* wurtzite GaN doped with 4.17% Sb on the cation sites, σ = 0, monodomain, single SQS configuration, Ga46Sb2N48: hybrid DFT (HSE06) (remark: not checked against measurements) piezoelectric tensor component e31 -0.35 C m⁻², piezoelectric tensor component e15 -0.26 C m⁻², e31,eff of a substrate-clamped thin film -0.44 C m⁻²